Crystal; Symmetry; Case; Method; Result
NbIrAgAl; P42/mmc; -; PET-OMat-S (machine-learned potential); "Voigt–Reuss–Hill shear modulus 35.72 GPa; Young's modulus E in the Hill approximation 100.4 GPa; elastic stiffness coefficient c11 291.6 GPa; elastic stiffness coefficient c12 77.10 GPa; elastic stiffness coefficient c13 152.2 GPa; elastic stiffness coefficient c33 255.0 GPa"
CdHgZn4Se6; P3m1; -; MACE-MPA-0+D3(BJ) (machine-learned potential); "Voigt–Reuss–Hill shear modulus 18.17 GPa; Young's modulus E in the Hill approximation 49.39 GPa; elastic stiffness coefficient c11 82.10 GPa; elastic stiffness coefficient c12 47.71 GPa; elastic stiffness coefficient c13 38.93 GPa; elastic stiffness coefficient c33 113.9 GPa"
RuCo3CuAl3; P4mm; -; MACE-MPA-0 (machine-learned potential); "Voigt–Reuss–Hill shear modulus 85.78 GPa; Young's modulus E in the Hill approximation 222.0 GPa; elastic stiffness coefficient c11 245.6 GPa; elastic stiffness coefficient c12 157.6 GPa; elastic stiffness coefficient c13 133.2 GPa; elastic stiffness coefficient c33 279.2 GPa"
Ni2Pt7; Fmmm; -; PET-OMat-S (machine-learned potential); "Voigt–Reuss–Hill shear modulus 68.80 GPa; Young's modulus E in the Hill approximation 187.4 GPa; νH 0.362; aggregate compressional wave velocity VP 4.130 km/s; isotropic aggregate VS 1.919 km/s; Debye temperature derived from elastic moduli 263.0 K"
Sr5CaO6; C2/m; -; MACE-MPA-0 (machine-learned potential); "Voigt–Reuss–Hill shear modulus 58.31 GPa; Young's modulus E in the Hill approximation 143.2 GPa; νH 0.228; aggregate compressional wave velocity VP 5.950 km/s; isotropic aggregate VS 3.531 km/s; Debye temperature derived from elastic moduli 452.9 K"
Co3Pt2Cu; C2/m; -; MACE-MPA-0 (machine-learned potential); "Voigt–Reuss–Hill shear modulus 85.25 GPa; Young's modulus E in the Hill approximation 224.4 GPa; νH 0.316; aggregate compressional wave velocity VP 4.861 km/s; isotropic aggregate VS 2.519 km/s; Debye temperature derived from elastic moduli 357.1 K"
Pd2PtCo5; Cmmm; -; PET-OMat-S (machine-learned potential); "Voigt–Reuss–Hill shear modulus 83.52 GPa; Young's modulus E in the Hill approximation 213.3 GPa; νH 0.277; aggregate compressional wave velocity VP 4.866 km/s; isotropic aggregate VS 2.703 km/s; Debye temperature derived from elastic moduli 383.6 K"
Fe5Pt4Ni; Pmmm; -; EAM (force field); "Voigt–Reuss–Hill shear modulus 47.32 GPa; Young's modulus E in the Hill approximation 131.0 GPa; νH 0.384; aggregate compressional wave velocity VP 4.113 km/s; isotropic aggregate VS 1.782 km/s; Debye temperature derived from elastic moduli 258.5 K"
CeNiAlGa3; Cmcm; -; MACE-MPA-0 (machine-learned potential); "Voigt–Reuss–Hill shear modulus 51.73 GPa; Young's modulus E in the Hill approximation 128.5 GPa; νH 0.242; aggregate compressional wave velocity VP 4.713 km/s; isotropic aggregate VS 2.749 km/s; Debye temperature derived from elastic moduli 349.1 K"
PbSrPBr; R3m; fixed BaSrPBr cell; r²SCAN; "Voigt–Reuss–Hill shear modulus 11.07 GPa; Young's modulus E in the Hill approximation 26.61 GPa; elastic stiffness coefficient c11 41.50 GPa; elastic stiffness coefficient c12 10.59 GPa; elastic stiffness coefficient c13 7.14 GPa"
SnHfBr6; C2/m; -; vdW-DF; "Voigt–Reuss–Hill shear modulus 7.38 GPa; Young's modulus E in the Hill approximation 18.88 GPa; νH 0.279"
CGeSi3; C2/m; -; MACE-MPA-0 (machine-learned potential); "Voigt–Reuss–Hill shear modulus 40.41 GPa; Young's modulus E in the Hill approximation 104.1 GPa; νH 0.288; empirical Vickers hardness estimate 6.102 GPa; aggregate compressional wave velocity VP 6.316 km/s; isotropic aggregate VS 3.446 km/s"
Mn6Ga2C; Fm-3m; -; PET-OMat-S (machine-learned potential); "Voigt–Reuss–Hill shear modulus 69.36 GPa; Young's modulus E in the Hill approximation 167.0 GPa; elastic stiffness coefficient c11 215.7 GPa; elastic stiffness coefficient c12 3.68 GPa; elastic stiffness coefficient c13 66.00 GPa; elastic stiffness coefficient c33 144.7 GPa"
MgMnFe2N; P4/mmm; -; MACE-MPA-0 (machine-learned potential); "Voigt–Reuss–Hill shear modulus 73.83 GPa; Young's modulus E in the Hill approximation 186.7 GPa; elastic stiffness coefficient c11 255.4 GPa; elastic stiffness coefficient c12 106.5 GPa; elastic stiffness coefficient c13 61.64 GPa; elastic stiffness coefficient c33 228.9 GPa"
Sr2YFeO6; Fm-3m; -; PBEsol; "Voigt–Reuss–Hill shear modulus 63.81 GPa; Young's modulus E in the Hill approximation 168.1 GPa; elastic stiffness coefficient c11 291.7 GPa; elastic stiffness coefficient c12 83.96 GPa; elastic stiffness coefficient c44 45.55 GPa; maximum site-projected spin moment 2.363 μ_B"
Mo3Co2Cu3; P-62m; -; MACE-MPA-0 (machine-learned potential); "Voigt–Reuss–Hill shear modulus 50.23 GPa; Young's modulus E in the Hill approximation 137.0 GPa; elastic stiffness coefficient c11 222.4 GPa; elastic stiffness coefficient c12 141.5 GPa; elastic stiffness coefficient c13 131.2 GPa; elastic stiffness coefficient c33 259.9 GPa"
Cd5OSe4; I-4m2; -; PBEsol; "Voigt–Reuss–Hill shear modulus 14.03 GPa; Young's modulus E in the Hill approximation 38.98 GPa; elastic stiffness coefficient c11 89.47 GPa; elastic stiffness coefficient c12 44.85 GPa; elastic stiffness coefficient c13 52.50 GPa"
BaMgBi2; I4/mmm; -; PBEsol; "Voigt–Reuss–Hill shear modulus 24.36 GPa; Young's modulus E in the Hill approximation 58.94 GPa; elastic stiffness coefficient c11 74.58 GPa; elastic stiffness coefficient c12 25.00 GPa; elastic stiffness coefficient c13 19.05 GPa; elastic stiffness coefficient c33 42.60 GPa"
NbRh7; Fm-3m; -; GFN1-xTB (tight binding); "Voigt–Reuss–Hill shear modulus 120.8 GPa; Young's modulus E in the Hill approximation 303.9 GPa; elastic stiffness coefficient c11 339.3 GPa; elastic stiffness coefficient c12 143.5 GPa; elastic stiffness coefficient c44 139.1 GPa; νH 0.257"
V3WSi2C6; P3m1; -; MACE-MPA-0 (machine-learned potential); "Voigt–Reuss–Hill shear modulus 61.29 GPa; Young's modulus E in the Hill approximation 165.0 GPa; elastic stiffness coefficient c11 278.0 GPa; elastic stiffness coefficient c12 120.0 GPa; elastic stiffness coefficient c13 134.1 GPa; elastic stiffness coefficient c33 277.5 GPa"
RuIr7; Fm-3m; -; GFN1-xTB (tight binding); "Voigt–Reuss–Hill shear modulus 119.0 GPa; Young's modulus E in the Hill approximation 300.3 GPa; elastic stiffness coefficient c11 350.9 GPa; elastic stiffness coefficient c12 139.3 GPa; elastic stiffness coefficient c44 128.7 GPa; νH 0.262"
ordered Al1.25Ga0.75NAs; Cm; -; PET-MAD-S 1.6 (machine-learned potential); "Voigt–Reuss–Hill shear modulus 36.67 GPa; Young's modulus E in the Hill approximation 96.87 GPa; νH 0.321; aggregate compressional wave velocity VP 5.644 km/s; isotropic aggregate VS 2.899 km/s; Debye temperature derived from elastic moduli 378.6 K"
Ba2Fe3O5; Immm; -; SevenNet-0 (machine-learned potential); "Voigt–Reuss–Hill shear modulus 32.53 GPa; Young's modulus E in the Hill approximation 87.50 GPa; νH 0.345; aggregate compressional wave velocity VP 4.897 km/s; isotropic aggregate VS 2.383 km/s; Debye temperature derived from elastic moduli 322.2 K"
NbVInC; P-3m1; -; SevenNet-l3i5 (machine-learned potential); "Voigt–Reuss–Hill shear modulus 62.58 GPa; Young's modulus E in the Hill approximation 167.1 GPa; elastic stiffness coefficient c11 250.1 GPa; elastic stiffness coefficient c12 116.7 GPa; elastic stiffness coefficient c13 131.9 GPa; elastic stiffness coefficient c33 260.4 GPa"